When LiPd2Sc in Fm-3m (on the lattice of ScPd2Pb) is calculated with r2SCAN, the mean nearest-neighbour distance is 2.879 Å and the ⟨d⟩ from the Li site to its 8 NNs is 2.879 Å.
We ran HSE06 on InLaSeTe in Pm (on the lattice of LaAlTeSe) and found that its mean nearest-neighbour distance is 2.851 Å and its ⟨d⟩ from the In site to its 3 NNs is 2.820 Å.
We ran r2SCAN on CoNi10Rh in I4/mmm (+2.25% shear strain between [001] and [110]) and found that its mean nearest-neighbour distance is 2.448 Å, its shortest bond length from Co to its first coordination sphere is 2.484 Å and its longest Co–neighbour distance in the first coordination sphere is 2.566 Å.
We ran HSE06 on GeSSnTe in R3m (+3.6% shear strain between [11-20] and [0001]) and found that its mean nearest-neighbour distance is 2.761 Å, its shortest bond length from S to its first coordination sphere is 2.721 Å and its longest S–neighbour distance in the first coordination sphere is 3.337 Å.
We ran PBEsol on Eu2O2Se in P-3m1 (+4.5% uniaxial strain along [11-20], other dimensions held) and found that its mean nearest-neighbour distance is 2.453 Å, its shortest bond length from Se to its first coordination sphere is 3.027 Å and its longest Se–neighbour distance in the first coordination sphere is 3.085 Å.
When W2MoGe2Si4 in Fmm2 (+1.5% shear strain between [001] and [100]) is calculated with PBEsol, the mean nearest-neighbour distance is 2.603 Å, the shortest bond length from Si to its first coordination sphere is 2.583 Å and the longest Si–neighbour distance in the first coordination sphere is 2.688 Å.
When KO in Cmce (+1.5% uniaxial strain along [100], other dimensions held) is calculated with HSE06, the mean nearest-neighbour distance is 2.095 Å, the shortest bond length from O to its first coordination sphere is 1.494 Å and the longest O–neighbour distance in the first coordination sphere is 1.494 Å.
We ran PBEsol on MnFePtNi5 in P4/mmm (on the lattice of MnFeCoNi5) and found that its mean nearest-neighbour distance is 2.446 Å and its ⟨d⟩ from the Pt site to its 12 NNs is 2.499 Å.
When AuBiInNi3 in P-6m2 (on the lattice of Ni3CuInBi) is calculated with r2SCAN, the mean nearest-neighbour distance is 2.507 Å and the ⟨d⟩ from the Au site to its 11 NNs is 2.763 Å.
We ran r2SCAN on Ca4O10V3 in I4/mmm (on the lattice of Sr4V3O10) and found that its mean nearest-neighbour distance is 2.077 Å and its mean distance between the Ca site and its first-shell neighbors is 2.691 Å.
When B4PtTi3 in Pmmm (on the lattice of V3PtB4) is calculated with r2SCAN, the mean nearest-neighbour distance is 2.004 Å and the mean distance between the Ti site and its first-shell neighbors is 2.292 Å.
When HfCd in P4/nmm (on the lattice of HfAg) is calculated with PBEsol, the mean nearest-neighbour distance is 2.872 Å and the ⟨d⟩ from the Cd site to its 14 NNs is 3.079 Å.